First-principles data

With PBEsol (partly with r2SCAN force constants) + T-matrix and Boltzmann transport, we obtain for an Au-on-Si substitution in 4H-carborundum (4H, Si(h) site, charge state -1, 2 unpaired electrons, free-carrier scattering neglected, defect concentration 1×10²⁰ cm⁻³, directionally averaged) (remark: the same calculation in r2SCAN missed its lab check on dopants that give free carriers; the defect's scattering is probably a little low; leaves out scattering by the defect's spin or reorientation; from a small supercell, whose images affect the defect strongly; rough, as its distortion may be an artifact of one k-point; the force constants are rough; sensitive to a small gap between the defect's levels) a κ<sub>L</sub> (300 K, defect IFC perturbation only) of 148 W/mK.